{"compound": "Cs2Zn3S4", "space_group": "#72", "system": "Zn-site Ga (GaZn) (site 2 of 2), 1 in 12", "method": "r²SCAN+rVV10", "substitution energy [eV]": 1.6}
{"compound": "RuPdAs", "space_group": "#216", "system": "As-site Ge (GeAs), 1 in 16", "method": "GGA-PBEsol", "substitution energy [eV]": 0.0}
{"compound": "ZrNi6Si4", "space_group": "#187", "system": "Si-site Al (AlSi) (6-fold site), 1 in 12", "method": "LDA", "remark": "doubtful: it includes the strain energy of another functional's geometry", "substitution energy [eV]": 0.3}
{"compound": "FeAl6", "space_group": "Cmcm", "system": "Na substituting for Al (site 2 of 3), 1 in 24", "method": "HSE", "substitution energy [eV]": 1.5}
{"compound": "MgRh2Pt", "space_group": "P4/mmm", "system": "Pd substituting for Rh, 1 in 16", "method": "r²SCAN+SOC", "remark": "doubtful: it includes the strain energy of another functional's geometry", "substitution energy [eV]": -0.2}
{"compound": "Sc4RuCu2Ga", "space_group": "#166", "system": "Ga-site Sn (SnGa), 1 in 4", "method": "r²SCAN+SOC", "substitution energy [eV]": 0.1}
{"compound": "Hg2Zn4S5Se", "space_group": "#156", "system": "Hg-site In (InHg) (site 1 of 2), 1 in 6", "method": "PET-OMat-S+D3(BJ) (machine-learned potential)", "substitution energy [eV]": -0.6}
{"compound": "NbPt2", "space_group": "#71", "system": "Pt-site Au (AuPt), 1 in 18", "method": "SevenNet-l3i5 (machine-learned potential)", "substitution energy [eV]": 0.8}
{"compound": "TiS2", "space_group": "#141", "system": "Ti-site Pd (PdTi), 1 in 8", "method": "HSE", "remark": "doubtful: it includes the strain energy of another functional's geometry", "substitution energy [eV]": 4.1}
{"compound": "ordered Ga0.5Al0.5As0.75Sb0.25", "space_group": "#8", "system": "Sb-site Si (SiSb) (site 2 of 2), 1 in 6", "method": "GGA-PBEsol", "remark": "doubtful", "substitution energy [eV]": 0.4}
{"compound": "wadsleyite (Mg2SiO4)", "system": "Mg-site Na (NaMg) (site 1 of 3), 1 in 8", "method": "MACE-MPA-0 (machine-learned potential)", "substitution energy [eV]": 3.3}
{"compound": "hexagonal YSi2", "system": "Si-site Bi (BiSi), 1 in 16", "method": "OFR2", "remark": "doubtful", "substitution energy [eV]": 1.8}
{"compound": "Y4PdAg2Ga", "space_group": "#166", "system": "Ga-site In (InGa), 1 in 4", "method": "r²SCAN", "substitution energy [eV]": 0.1}
{"compound": "Ti3InN", "space_group": "#12", "system": "In-site Si (SiIn), 1 in 6", "method": "PET-MAD-S 1.6 (machine-learned potential)", "substitution energy [eV]": -0.7}
{"compound": "AgPd2AuO4", "space_group": "#10", "system": "O-site N (NO) (3-fold site), 1 in 12", "method": "r²SCAN+D3(BJ)-ATM", "substitution energy [eV]": 2.9}
{"compound": "BaNi2Al9", "space_group": "#191", "system": "Ni-site Cu (CuNi), 1 in 4", "method": "MACE-MPA-0 (machine-learned potential)", "substitution energy [eV]": 1.3}
{"compound": "ZrNi3Ge2", "space_group": "#194", "system": "Zr-site Hf (HfZr), 1 in 6", "method": "r²SCAN", "substitution energy [eV]": 0.3}
{"compound": "BC8 Si", "system": "substitutional Pd (PdSi), 1 in 64", "method": "PET-OMat-S (machine-learned potential)", "substitution energy [eV]": -0.1}
{"compound": "HfTi5N4O6", "space_group": "Cm", "system": "Ge substituting for Ti (site 2 of 5), 1 in 15", "method": "GGA-PBEsol", "substitution energy [eV]": 4.6}
{"compound": "A15 Cr3Ge", "system": "Ge-site Sb (SbGe), 1 in 8", "method": "OFR2", "remark": "doubtful: it includes the strain energy of another functional's geometry", "substitution energy [eV]": 1.5}
{"compound": "Nb5Te4", "space_group": "#87", "system": "Te-site Se (SeTe), 1 in 12", "method": "r²SCAN", "substitution energy [eV]": -0.6}
{"compound": "Sc4SbS3", "space_group": "#194", "system": "Sb-site Pb (PbSb), 1 in 6", "method": "r²SCAN", "substitution energy [eV]": 1.3}
{"compound": "ZrRhSn", "space_group": "P-62c", "system": "Ir substituting for Rh (9-fold site), 1 in 12", "method": "r²SCAN", "substitution energy [eV]": 0.2}
{"compound": "Mn4Ir7Ge6", "space_group": "#229", "system": "Ir-site Cu (CuIr) (6-fold site), 1 in 14", "method": "r²SCAN", "remark": "not the ground state", "substitution energy [eV]": 2.0}